DFT results

We ran ωB97M-V//r2SCAN+rVV10 on (dimethylamino)trimethylsilane adsorbed on hydroxylated wurtzite ZnO(0001), with 5.6 bridging OH per nm² (1.08 nm² cell) (remark: not checked against measurements; includes a rearrangement of the surface; the polar slab has an unscreened field) and found that its molecular adsorption energy (negative if bound) is -0.98 eV.
When MoO2Cl2 adsorbed on a full inhibitor layer of (dimethylamino)trimethylsilane (bound by SiMe3(NMe2) + H* → SiC3H9* + C2H7N; 3.4 per nm²), less one molecule per cell, on a-TiO2 with an OH site density of 4.1 sites/nm² (1.46 nm² supercell) is calculated with rev-vdW-DF2//r2SCAN+rVV10 (remark: not checked against measurements; one patch of a glass that a learned potential made), the molecular adsorption energy (negative if bound) is -0.65 eV.
When tetrakis(dimethylamido)hafnium adsorbed on a full inhibitor layer of butanal (bound by butanal → C4H8O*; 0.9 per nm²) on amorphous Si3N4 film surface with NH2 and NH site densities of 4.3 and 4.3 nm⁻², respectively (1.16 nm² supercell) is calculated with HSE06-D3(BJ)//r2SCAN+rVV10 (remark: not checked against measurements; one patch of a glass that a learned potential made; the slab has a lower form), the molecular adsorption energy (negative if bound) is -1.21 eV.
When TiCl4 adsorbed on a full inhibitor layer of acetic acid (bound by AcOH → C2H3O2* + ½ H2; 7.6 per nm²) on bare Ru(0001) slab (1.57 nm² supercell) is calculated with optB88-vdW//r2SCAN+rVV10 (remark: not checked against measurements; the adsorbed precursor is ionized, so this holds only at about one per cell), the molecular adsorption energy (negative if bound) is -0.79 eV.
We ran rev-vdW-DF2//r2SCAN+rVV10 on tetrakis(dimethylamido)hafnium adsorbed on a full inhibitor layer of butanal (bound by butanal + H* → C4H9O*; 3.0 per nm²) on monoclinic ZrO2(-111), hydroxylated (4.5 bridging OH per nm²) (1.33 nm² supercell) (remark: not checked against measurements) and found that its molecular adsorption energy (negative if bound) is -0.66 eV.
We ran HSE06-D3(BJ)//r2SCAN+rVV10 on tris(acetylacetonato)ruthenium adsorbed on a full inhibitor layer of bis(dimethylamino)dimethylsilane (bound by SiMe2(NMe2)2 + H* → SiC4H12N* + C2H7N; 2.1 per nm²) on a-SiO2 with an OH site density of 4.1 sites/nm² (1.45 nm² supercell) (remark: not checked against measurements; crowded by its periodic images; one patch of a glass that a learned potential made; the slab has a lower form) and found that its molecular adsorption energy (negative if bound) is -0.94 eV.
We ran rev-vdW-DF2//r2SCAN+rVV10 on MoO2Cl2 adsorbed on a full inhibitor layer of pivalic acid (bound by tBuCOOH → C5H9O2* + ½ H2; 3.9 per nm²) on bare TiN(100) slab (1.78 nm² supercell) (remark: not checked against measurements; the adsorbed precursor is ionized, so this holds only at about one per cell; the reference layer relaxed to a lower form) and found that its molecular adsorption energy (negative if bound) is -0.53 eV.
We ran r2SCAN+rVV10 on HfCl4 adsorbed on a full inhibitor layer of butylphosphonic acid (bound by BuPO3H2 + OH* → PC4H10O3* + H2O; 4.7 per nm²) on amorphous Ta2O5 with 4.7 OH per nm² (1.27 nm² cell) (remark: not checked against measurements; one patch of a glass that a learned potential made; the slab has a lower form) and found that its molecular adsorption energy (negative if bound) is -0.50 eV.
We ran rev-vdW-DF2//r2SCAN+rVV10 on PH3 adsorbed on Cl-terminated Si(100)-(2×1), one Cl per surface dimer atom (1.18 nm² supercell) (remark: not checked against measurements) and found that its molecular adsorption energy (negative if bound) is -0.14 eV.
When tetrakis(dimethylamido)hafnium adsorbed on a full inhibitor layer of trimethoxy(phenyl)silane (bound by SiPh(OMe)3 → SiC9H13O3* + ½ H2; 1.3 per nm²) on bare W(110) (1.48 nm² cell) is calculated with optB88-vdW//r2SCAN+rVV10 (remark: not checked against measurements), the molecular adsorption energy (negative if bound) is -1.30 eV.
When H2 adsorbed on a full inhibitor layer of iodoethane (bound by EtI + H* → C2H5* + HI; 4.5 per nm²) on a-Al2O3 with an OH site density of 7.2 sites/nm² (1.11 nm² supercell) is calculated with HSE06-D3(BJ)//r2SCAN+rVV10 (remark: r2SCAN+rVV10 missed its lab check on layers' densities and losses; one patch of a glass that a learned potential made; the slab has a lower form), the molecular adsorption energy (negative if bound) is -0.14 eV.
When Mo(C6H6)2 adsorbed on a-HfO2 with an OH site density of 6.7 sites/nm² (1.19 nm² supercell) is calculated with optB88-vdW//r2SCAN+rVV10 (remark: not checked against measurements; a structure isn't fully relaxed; one patch of a glass that a learned potential made), the molecular adsorption energy (negative if bound) is -1.24 eV.